First-principles data

C₄Ta₃Zr in #139 by DFT-r2SCAN -> real part of the relative permittivity at 633 nm -5.6, imaginary part of the dielectric constant at a wavelength of 633 nm 6.5
Pt2Cu3Au3 in Immm by DFT-r2SCAN -> real part of the relative permittivity at 633 nm -11, imaginary part of the dielectric constant at a wavelength of 633 nm 17